DFT results

Crystal  Space group  System  Method  Average nearest-neighbor distance ⟨dNN⟩ [Å]  Distance from carbon to the closest atom in its first coordination shell [Å]  Longest C bond length in the first coordination shell [Å]
SnSi7C8  R3m  ε_biax = +2% in the (0001) plane, all other strains zero  DFT-r2SCAN  1.904  1.848  2.060